DFT results

Calculations on CuAgB₂C₈N₈ (F4̄3m, no. 216) with B1WC yield an E_onset (α = 10 μm⁻¹) of 4.697 eV, a power reflection coefficient at 589 nm of 6.668 %, a n(589 nm) of 1.696, an imaginary part of the refractive index at 589 nm of 0.000, a n(193 nm) of 1.560 and an imaginary part of the refractive index at 193 nm of 0.751.